DFT results

Compound  Symmetry  Case  Functional  Remark  Density of states N(E) averaged over approximately EF ± 0.2 eV [states/eV per atom]
Ga₃Cu₃Rh  P6₃/m  (0001) slab, 6.2 Å thick  r2SCAN  doubtful  0.328
PdZrSb  Pnma  (001) slab, 7.9 Å thick  mBEEF  -  0.693
Mo₂TaS₆  Cm  sheet, 1-layer-thick film  r²SCAN+D3(BJ)  -  0.280
LaRhSi2  Cmcm  (001) surface, 6.3 Å film  r2SCAN  -  0.463